At the r2SCAN+rVV10 level, a free-standing 2D crystal of Ni1 O8 Pt3 (R-3m) (2-layer) shows an electron affinity of 6.60 eV. At the DFT (r2SCAN) level, trirutile ZnTa₂O₆ (0 0 1) (18.3 Å thick film) shows an electron affinity of 4.57 eV. According to DFT (r2SCAN), the (010) surface of Si2GeSn (Fmm2) (14.5 Å film, hydrogen-capped) has an electron affinity of 3.81 eV. According to WC, Ag2 O3 S1 (0 0 1) (P2₁/c) (9.4 Å thick film) has an electron affinity of 3.27 eV.